First-principles data

| crystal | symmetry | method | result |
|---|---|---|---|
| KSmP2S6 | P2_1, No. 4 | r²SCAN | maximum e_33 over all directions 0.16 C/m²; largest longitudinal piezoelectric charge coefficient 5.5 pC/N; maximum shear piezoelectric coefficient d 9.4 pC/N; hydrostatic d coefficient magnitude 4.9 pC/N; maximum g_33 over all directions 75.9 mV m/N; largest electromechanical coupling k_t² 0.9 % |
| 10H-ZnS | P63mc | r²SCAN | maximum e_33 over all directions 0.16 C/m²; largest longitudinal piezoelectric charge coefficient 1.6 pC/N; maximum shear piezoelectric coefficient d 2.6 pC/N; hydrostatic d coefficient magnitude 0.1 pC/N; maximum g_33 over all directions 20.8 mV m/N; largest electromechanical coupling k_t² 0.2 % |
| LaY3O6 | C2 | r²SCAN | maximum e_33 over all directions 0.21 C/m²; largest longitudinal piezoelectric charge coefficient 1.1 pC/N; maximum shear piezoelectric coefficient d 1.9 pC/N; hydrostatic d coefficient magnitude 0.9 pC/N; maximum g_33 over all directions 9.1 mV m/N; largest electromechanical coupling k_t² 0.2 % |
| NaInBr4 | P2_12_12_1, No. 19 | r2SCAN+rVV10 and r2SCAN | maximum e_33 over all directions 0.09 C/m²; hydrostatic d coefficient magnitude 0.0 pC/N; maximum g_33 over all directions 115 mV m/N; largest electromechanical coupling k_t² 0.6 %; maximum effective transverse piezoelectric coefficient e_31,f 0.17 C/m²; max. energy harvesting FoM 0.45 GPa |
| GaAl3N4 | Pmn21 | r²SCAN | maximum e_33 over all directions 1.23 C/m²; largest longitudinal piezoelectric charge coefficient 4.0 pC/N; maximum shear piezoelectric coefficient d 5.0 pC/N; hydrostatic d coefficient magnitude 0.5 pC/N; maximum g_33 over all directions 44.4 mV m/N; largest electromechanical coupling k_t² 4.4 % |
| AgInSnTe4 | I-4, No. 82 | r2SCAN+rVV10 and r2SCAN | maximum e_33 over all directions 0.20 C/m²; largest longitudinal piezoelectric charge coefficient 5.7 pC/N; maximum shear piezoelectric coefficient d 13.4 pC/N; hydrostatic d coefficient magnitude 0.0 pC/N; maximum g_33 over all directions 47.7 mV m/N; largest electromechanical coupling k_t² 0.6 % |
| BaTi2O5 | C2, No. 5 | r²SCAN | maximum e_33 over all directions 1.65 C/m²; largest longitudinal piezoelectric charge coefficient 9.9 pC/N; maximum shear piezoelectric coefficient d 10.4 pC/N; hydrostatic d coefficient magnitude 3.9 pC/N; maximum g_33 over all directions 37.7 mV m/N; largest electromechanical coupling k_t² 4.6 % |
| GaAsO4 | C222_1, No. 20 | r²SCAN | maximum e_33 over all directions 0.17 C/m²; largest longitudinal piezoelectric charge coefficient 2.4 pC/N; maximum shear piezoelectric coefficient d 5.7 pC/N; hydrostatic d coefficient magnitude 0.0 pC/N; maximum g_33 over all directions 50.5 mV m/N; largest electromechanical coupling k_t² 1.2 % |
| Mg2AsN3 | Cmc2_1, No. 36 | r²SCAN | maximum e_33 over all directions 1.82 C/m²; largest longitudinal piezoelectric charge coefficient 15.6 pC/N; maximum shear piezoelectric coefficient d 17.1 pC/N; hydrostatic d coefficient magnitude 3.7 pC/N; maximum g_33 over all directions 120 mV m/N; largest electromechanical coupling k_t² 15.8 % |
| Ga2Te2S | Imm2, No. 44 | r2SCAN+rVV10 and r2SCAN | maximum e_33 over all directions 0.28 C/m²; largest longitudinal piezoelectric charge coefficient 6.3 pC/N; maximum shear piezoelectric coefficient d 14.6 pC/N; hydrostatic d coefficient magnitude 4.0 pC/N; maximum g_33 over all directions 68.8 mV m/N; largest electromechanical coupling k_t² 1.2 % |
| Gd3AlO6 | Cmc21 | r2SCAN and HSE06 | maximum e_33 over all directions 0.22 C/m²; largest longitudinal piezoelectric charge coefficient 2.3 pC/N; maximum shear piezoelectric coefficient d 5.6 pC/N; hydrostatic d coefficient magnitude 1.1 pC/N; maximum g_33 over all directions 18.0 mV m/N; largest electromechanical coupling k_t² 0.2 % |
| Cd4Al6O12S | I-43m | r²SCAN | maximum e_33 over all directions 0.21 C/m²; largest longitudinal piezoelectric charge coefficient 2.6 pC/N; maximum shear piezoelectric coefficient d 4.5 pC/N; hydrostatic d coefficient magnitude 0.0 pC/N; maximum g_33 over all directions 43.0 mV m/N; largest electromechanical coupling k_t² 0.5 % |
| Li2EuSiO4 | P3_121, No. 152 | PBEsol+U | maximum e_33 over all directions 0.17 C/m²; largest longitudinal piezoelectric charge coefficient 1.6 pC/N; maximum shear piezoelectric coefficient d 3.3 pC/N; hydrostatic d coefficient magnitude 0.0 pC/N; maximum g_33 over all directions 19.7 mV m/N; largest electromechanical coupling k_t² 0.2 % |
| SrBe3O4 | P-62c | r²SCAN | maximum e_33 over all directions 0.09 C/m²; largest longitudinal piezoelectric charge coefficient 0.4 pC/N; maximum shear piezoelectric coefficient d 0.8 pC/N; hydrostatic d coefficient magnitude 0.0 pC/N; maximum g_33 over all directions 5.8 mV m/N; largest electromechanical coupling k_t² 0.0 % |
| B2SeS2 | I4_1md, No. 109 | r²SCAN | maximum e_33 over all directions 0.25 C/m²; largest longitudinal piezoelectric charge coefficient 1.9 pC/N; maximum shear piezoelectric coefficient d 1.8 pC/N; hydrostatic d coefficient magnitude 1.6 pC/N; maximum g_33 over all directions 32.6 mV m/N; largest electromechanical coupling k_t² 0.8 % |
| Zn2TaN3 | Cmc2_1, No. 36 | r²SCAN | maximum e_33 over all directions 0.75 C/m²; largest longitudinal piezoelectric charge coefficient 5.2 pC/N; maximum shear piezoelectric coefficient d 8.0 pC/N; hydrostatic d coefficient magnitude 0.6 pC/N; maximum g_33 over all directions 44.7 mV m/N; largest electromechanical coupling k_t² 2.0 % |